First-principles data

We ran r2SCAN on r2SCAN+rVV10 geometries on one Ne atom in GeSe₂ with an amorphous structure (at one cell's bottleneck, in a ring of 10 Ge and 10 Se atoms, centred 2.5 Å from the nearest atom of the undisturbed glass, closest contact Ne to Se 2.78 Å) (remark: not checked against measurements; a learned potential made the glass) and found that its energy barrier for permeation from the gas phase to the highest saddle point on the most favourable path through the glass is 0.29 eV and its bottleneck energy of the easiest diffusion path through the glass, relative to the most stable site is 0.33 eV. We ran r2SCAN+rVV10 on one triplet O2 molecule in HfO₂ with an amorphous structure (remark: not checked against measurements; a learned potential made the glass; the search can miss sites where the gas takes an electron or reacts; for the intact gas, which may also react with the glass; may be too low, as a cell with no path isn't counted; in some cells the gas only turns or shifts at the saddle, or the gas is partly an ion, which semilocal DFT favours, or some of the gas's spin passes to the glass, or a lower path may be missing, or the top is approximate, as no saddle converged) and found that its permeation energy barrier ΔE_perm (top of the easiest pathway through the glass, with the free gas as zero), median value for 4 cells is 3.48 eV, its ZPE-corrected permeation barrier (highest point on the lowest-barrier path through the glass, relative to the free gas, median of 4 cells) is 3.53 eV, its median percolation barrier for diffusion through 4 glass cells, each measured from its deepest site is 2.48 eV and its ZPE-corrected diffusion barrier (highest point on the lowest-barrier path through the glass, relative to the most stable site, median of 4 cells) is 2.48 eV. We ran rev-vdW-DF2 on r2SCAN+rVV10 geometries on one Ar atom in Sc₂O₃ with an amorphous structure (at one cell's bottleneck, in a ring of 4 Sc and 4 O atoms, centred 1.15 Å from the nearest atom of the undisturbed glass, closest contact Ar to O 2.44 Å) (remark: not checked against measurements; a learned potential made the glass; bonds of the glass change; a lower path may be missing) and found that its energy barrier for permeation from the gas phase to the highest saddle point on the most favourable path through the glass is 4.37 eV and its bottleneck energy of the easiest diffusion path through the glass, relative to the most stable site is 3.14 eV. When one H2 molecule in In₂O₃ with an amorphous structure is calculated with r2SCAN+rVV10 (remark: not checked against measurements; a learned potential made the glass; for the intact gas, which may also react with the glass; in some cells a lower path may be missing, or the barrier is only a lower bound for its path), the permeation energy barrier ΔE_perm (top of the easiest pathway through the glass, with the free gas as zero), median value for 5 cells is 2.04 eV, the ZPE-corrected permeation barrier (highest point on the lowest-barrier path through the glass, relative to the free gas, median of 5 cells) is 2.20 eV, the median percolation barrier for diffusion through 5 glass cells, each measured from its deepest site is 1.86 eV and the ZPE-corrected diffusion barrier (highest point on the lowest-barrier path through the glass, relative to the most stable site, median of 5 cells) is 1.90 eV. When one Ar atom in Y₂O₃ with an amorphous structure is calculated with rev-vdW-DF2 on r2SCAN+rVV10 geometries (remark: not checked against measurements; a learned potential made the glass; in some cells a lower path may be missing, or the gas only turns or shifts at the saddle, or the barrier is only a lower bound for its path, or one of the path's saddles is unconfirmed, so the barrier may be too low, or what the saddle joins is unconfirmed, or the top is approximate, as no saddle converged), the permeation energy barrier ΔE_perm (top of the easiest pathway through the glass, with the free gas as zero), median value for 5 cells is 3.90 eV and the median percolation barrier for diffusion through 5 glass cells, each measured from its deepest site is 2.65 eV. We ran PBE0-D3(BJ) on r2SCAN+rVV10 geometries on one Xe atom in amorphous SiBCN with 8% H (modelled as Si28B24N54C8H10) (at one cell's bottleneck, in a ring of 4 Si, 4 B, 2 C and 6 N atoms, centred 1.2 Å from the nearest atom of the undisturbed glass, closest contact Xe to H 2.65 Å) (remark: not checked against measurements; the glass is a bond-switching model; bonds of the glass change) and found that its energy barrier for permeation from the gas phase to the highest saddle point on the most favourable path through the glass is 2.97 eV and its bottleneck energy of the easiest diffusion path through the glass, relative to the most stable site is 3.57 eV. We ran PBE0-D3(BJ) on r2SCAN+rVV10 geometries on one H2 molecule in MgAl₂O₄ with an amorphous structure (at one cell's bottleneck, in a ring of 2 Al, 2 Mg and 4 O atoms, centred 1.18 Å from the nearest atom of the undisturbed glass, closest contact H to Mg 1.86 Å) (remark: not checked against measurements; a learned potential made the glass; bonds of the glass change) and found that its energy barrier for permeation from the gas phase to the highest saddle point on the most favourable path through the glass is 1.45 eV and its bottleneck energy of the easiest diffusion path through the glass, relative to the most stable site is 1.38 eV. When one He atom in TiSi₂O₆ with an amorphous structure (at one cell's bottleneck, in a ring of 1 Ti, 7 Si and 8 O atoms, centred 1.73 Å from the nearest atom of the undisturbed glass, closest contact He to O 2.40 Å) is calculated with rev-vdW-DF2 on r2SCAN+rVV10 geometries (remark: not checked against measurements; a learned potential made the glass), the energy barrier for permeation from the gas phase to the highest saddle point on the most favourable path through the glass is 0.32 eV and the bottleneck energy of the easiest diffusion path through the glass, relative to the most stable site is 0.37 eV. When one He atom in Hf₂Si₂O₅N₂ with an amorphous structure (at one cell's bottleneck, in a ring of 1 Hf, 5 Si, 4 N and 2 O atoms, centred 1.98 Å from the nearest atom of the undisturbed glass, closest contact He to O 2.17 Å) is calculated with PBE0-D3(BJ) on r2SCAN+rVV10 geometries (remark: not checked against measurements; a learned potential made the glass), the energy barrier for permeation from the gas phase to the highest saddle point on the most favourable path through the glass is 0.53 eV and the bottleneck energy of the easiest diffusion path through the glass, relative to the most stable site is 0.52 eV. We ran rev-vdW-DF2 on r2SCAN+rVV10 geometries on one Ne atom in HfAl₂O₅ with an amorphous structure (at one cell's bottleneck, in a ring of 2 Al, 2 Hf and 4 O atoms, centred 1.65 Å from the nearest atom of the undisturbed glass, closest contact Ne to Al 2.15 Å) (remark: not checked against measurements; a learned potential made the glass) and found that its energy barrier for permeation from the gas phase to the highest saddle point on the most favourable path through the glass is 3.16 eV and its bottleneck energy of the easiest diffusion path through the glass, relative to the most stable site is 2.46 eV. We ran r2SCAN+rVV10 on one Xe atom in hydrogenated amorphous silicon carbonitride (SiCN:H) with 21% H (modelled as Si46N32C26H28) (at one cell's bottleneck, in a ring of 10 Si, 6 C and 4 N atoms, centred 1.83 Å from the nearest atom of the undisturbed glass, closest contact Xe to H 2.49 Å) (remark: not checked against measurements; the glass is a bond-switching model) and found that its energy barrier for permeation from the gas phase to the highest saddle point on the most favourable path through the glass is 1.62 eV and its permeation-barrier zero-point correction ΔE_ZPE is 0.01 eV. We ran r2SCAN+rVV10 on one He atom in MgSiO₃ with an amorphous structure (at one cell's bottleneck, in a ring of 2 Mg, 3 Si and 5 O atoms, centred 1.82 Å from the nearest atom of the undisturbed glass, closest contact He to Mg 1.88 Å) (remark: not checked against measurements; a learned potential made the glass) and found that its energy barrier for permeation from the gas phase to the highest saddle point on the most favourable path through the glass is 0.76 eV, its bottleneck energy of the easiest diffusion path through the glass, relative to the most stable site is 0.79 eV and its permeation-barrier zero-point correction ΔE_ZPE is 0.07 eV. We ran rev-vdW-DF2 on r2SCAN+rVV10 geometries on one triplet O2 molecule in Y₂Si₂O₇ with an amorphous structure (at the limiting aperture of a single model cell, centered 1.75 Å from the closest atom of the undeformed glass, with a nearest contact of 2.23 Å from diffusant O to network O) (remark: not checked against measurements; a learned potential made the glass; bonds of the glass change; the search can miss sites where the gas takes an electron or reacts; what the saddle joins is unconfirmed; the barrier is only a lower bound for its path; the gas is partly an ion, which semilocal DFT favours; some of the gas's spin passes to the glass; one of the path's saddles is unconfirmed, so the barrier may be too low; a lower path may be missing) and found that its energy barrier for permeation from the gas phase to the highest saddle point on the most favourable path through the glass is 2.69 eV and its bottleneck energy of the easiest diffusion path through the glass, relative to the most stable site is 2.33 eV. When one He atom in As₂Se₃ with an amorphous structure (at the bottleneck in one periodic cell, closest contact 2.68 Å between He of the gas and As of the glass, opening centred 2.32 Å from the nearest atom of the undisturbed structure) is calculated with r2SCAN on r2SCAN+rVV10 geometries (remark: not checked against measurements; a learned potential made the glass), the energy barrier for permeation from the gas phase to the highest saddle point on the most favourable path through the glass is 0.47 eV and the bottleneck energy of the easiest diffusion path through the glass, relative to the most stable site is 0.44 eV. When one HF molecule in bond-switch-generated a-SiO₂ of normal density (at one cell's bottleneck, in a ring of 7 Si and 7 O atoms, centred 2.38 Å from the nearest atom of the undisturbed glass, closest contact H to O 1.57 Å) is calculated with PBE0-D3(BJ) on r2SCAN+rVV10 geometries (remark: not checked against measurements; the glass is a bond-switching model), the energy barrier for permeation from the gas phase to the highest saddle point on the most favourable path through the glass is -0.06 eV and the bottleneck energy of the easiest diffusion path through the glass, relative to the most stable site is 0.44 eV. When one H2O molecule in borosilicate glass with an atomic ratio B:Si = 4:15 (modeled as Si₃₀B₈O₇₂) (at one cell's bottleneck, in a ring of 6 Si, 4 B and 10 O atoms, centred 1.55 Å from the nearest atom of the undisturbed glass, closest contact H to O 1.86 Å) is calculated with PBE0-D3(BJ) on r2SCAN+rVV10 geometries (remark: not checked against measurements; the glass is a bond-switching model; a lower path may be missing), the energy barrier for permeation from the gas phase to the highest saddle point on the most favourable path through the glass is 0.25 eV and the bottleneck energy of the easiest diffusion path through the glass, relative to the most stable site is 1.01 eV. When one N2 molecule in BPSG (Si₂₈B₆P₄O₇₅ model, Si:B:P = 14:3:2) (at one cell's bottleneck, in a ring of 5 Si, 3 B, 2 P and 10 O atoms, centred 1.99 Å from the nearest atom of the undisturbed glass, closest contact N to B 2.56 Å) is calculated with r2SCAN+rVV10 (remark: not checked against measurements; the glass is a bond-switching model), the energy barrier for permeation from the gas phase to the highest saddle point on the most favourable path through the glass is 0.92 eV, the bottleneck energy of the easiest diffusion path through the glass, relative to the most stable site is 1.20 eV and the permeation-barrier zero-point correction ΔE_ZPE is 0.05 eV.